TaNb₇Mn₁₆Sn₈ (Fm3̄m, #225) was studied in r²SCAN, where its average volume per atom equals 16.5 Å³ per atom.
SrPtAs₂O₅ (Pnma, #62) was studied in r²SCAN, where its average volume per atom equals 15.4 Å³ per atom.